Calculated properties

Calculations on an extra antimony atom in organosilicate glass (SiCOH) with one methyl group per three Si (charge 0, mean over cells) with r2SCAN meta-GGA (remark: not checked against measurements; the glass is a bond-switching model) yield a barrier to diffuse 10 Å from its lowest-energy site of 2.22 eV.